We ran r2SCAN on the interface between Ti$_2$AlN and BeTe(001) and found that its specific interface energy γ$_i$ is -0.189 J/m^2.

We ran r2SCAN on the interface between Ni$_2$Si and ZnS(001) and found that its specific interface energy γ$_i$ is 1.47 J/m^2.

When the interface between Ta and BeTe(110) is calculated with r2SCAN, the specific interface energy γ$_i$ is 0.611 J/m^2.

We ran r2SCAN on the interface between Hf and InAs(110) and found that its specific interface energy γ$_i$ is -0.347 J/m^2.